| crystal | symmetry | case | theory | result |
|---|---|---|---|---|
| TaNbSn4 | I4/mcm | Pb at the Sn position, 1-in-16 replacement | r²SCAN | cell length a 6.914 Å; lattice constant c 11.42 Å; ⟨dNN⟩ (dopant site, 13-fold coordination) 3.327 Å; change in cell volume per atom 0.445 % |
| RbCN5O2 | P1 | Sr at the Rb position, 1-in-4 replacement | r²SCAN+D3(BJ)-ATM | total spin magnetic moment of the cell 1 μ_B; largest single-site spin moment (m_max) 0.196 μ_B |